First-principles data

We ran r²SCAN+SOC on Sr4Pd4Au4As4BiSb3 (space group #107) (remark: doubtful: it includes the strain energy of another functional's geometry) and found that its energy of mixing from SrPdAuAsSb and SrPdAuAsBi in the P4/nmm structure is -3.572 meV/atom.